| Crystal | Space group | Theory | Result |
|---|---|---|---|
| Fe1 Rh1 S4 | No. 14 | r2SCAN | theoretical energy gap 0.00 eV |
| B2 Co2 Nd1 | No. 14 | r2SCAN | g(EF) 0.44 per eV per atom |
| CsCl-type NpAs | - | r2SCAN | dNN(Np–As) 3.10 Å |
| Ca2 Cu7 Zn3 | No. 10 | r2SCAN | imaginary part of the interband dielectric function at 0.5 eV 100; imaginary part of the interband dielectric function at 0.75 eV 36; imaginary part of the interband dielectric function at 1 eV 22; imaginary part of the interband dielectric function at 1.25 eV 17; imaginary part of the interband dielectric function at 1.5 eV 11; imaginary part of the interband dielectric function at 2 eV 5.6 |